trirutile Li2TiF6 by r2SCAN meta-GGA => modulus of elasticity in shear 33 GPa, E 83 GPa
CaCu3MnTc3O12 in R-3 by r²SCAN+U+rVV10 => modulus of elasticity in shear 102 GPa, E 265 GPa
2H-CuFeO2 in P63/mmc by r²SCAN+U => modulus of elasticity in shear 50 GPa, E 136 GPa
spinel CoCr2O4 by r2SCAN meta-GGA => modulus of elasticity in shear 83 GPa, E 218 GPa
CdSnBr6 in R-3 by r2SCAN meta-GGA => modulus of elasticity in shear 13 GPa, E 33 GPa
orthorhombic InS in Pnnm by r²SCAN+rVV10 => modulus of elasticity in shear 21.6 GPa, E 53.6 GPa
ZnGeSb2 in Pmma by r²SCAN+rVV10 => modulus of elasticity in shear 29 GPa, E 74 GPa
Sr2BC5 in C2 by r²SCAN+rVV10 => modulus of elasticity in shear 34 GPa, E 89 GPa
Co3NiSi8 in Pm-3m by r2SCAN meta-GGA => modulus of elasticity in shear 86 GPa, E 225 GPa
HfTi2Fe2Rh3Sn3 in Imm2 by r2SCAN meta-GGA => modulus of elasticity in shear 63 GPa, E 167 GPa
TiWN2 in P63/mmc by r2SCAN meta-GGA => modulus of elasticity in shear 163 GPa, E 420 GPa
MgB4ON4 in P3m1 by r2SCAN meta-GGA => modulus of elasticity in shear 284 GPa, E 656 GPa
Ag10Cu8Mg2O15 in I41/a by r²SCAN+rVV10 => modulus of elasticity in shear 16 GPa, E 47 GPa
Cd4Fe6Te13 in I-43m by r2SCAN meta-GGA => modulus of elasticity in shear 7 GPa, E 21 GPa
SrCaFe(PO4)2 in P-1 by r²SCAN+U => modulus of elasticity in shear 38 GPa, E 99 GPa
BaW2P2Se2 in Pmm2 by r²SCAN+rVV10 => modulus of elasticity in shear 37 GPa, E 96 GPa
BiSe2 in C2/m by r²SCAN+D4 => modulus of elasticity in shear 9 GPa, E 25 GPa
MoTeSe in Cm by r²SCAN+rVV10 => modulus of elasticity in shear 26 GPa, E 66 GPa
Co2Ni in Fd-3m by r2SCAN meta-GGA => modulus of elasticity in shear 81 GPa, E 215 GPa
FeOsO4 in P2/c by r2SCAN meta-GGA => modulus of elasticity in shear 97 GPa, E 252 GPa
LiNO3 in R-3c by r2SCAN meta-GGA => modulus of elasticity in shear 31 GPa, E 76 GPa
Co3Ni4Cu in P4/mmm by r2SCAN meta-GGA => modulus of elasticity in shear 88 GPa, E 233 GPa
Sc2Mn3Ru in P63/mmc by r2SCAN meta-GGA => modulus of elasticity in shear 56 GPa, E 141 GPa
Mg10Mn2V3O15 in Cm by r²SCAN+U => modulus of elasticity in shear 117 GPa, E 286 GPa
Ba2GeS4 in Pnma by r2SCAN meta-GGA => modulus of elasticity in shear 12 GPa, E 31 GPa
stannite-type Ag2ZnSnS4 by r2SCAN meta-GGA => modulus of elasticity in shear 18 GPa, E 49 GPa
Sr2Mn3ZnGe4 in P-4m2 by r2SCAN meta-GGA => modulus of elasticity in shear 48 GPa, E 115 GPa
Ba2Sr2MnFeTaWO12 in Cc by r2SCAN meta-GGA => modulus of elasticity in shear 66 GPa, E 168 GPa
Ti2B2N in R-3m by r2SCAN meta-GGA => modulus of elasticity in shear 214.5 GPa, E 509 GPa
Mn3C in P6322 by r2SCAN meta-GGA => modulus of elasticity in shear 75 GPa, E 174 GPa
Hf2Co3IrIn2 in Pn-3m by r2SCAN meta-GGA => modulus of elasticity in shear 84 GPa, E 214 GPa
Ni3Ir7 in C2/m by r2SCAN meta-GGA => modulus of elasticity in shear 158 GPa, E 405 GPa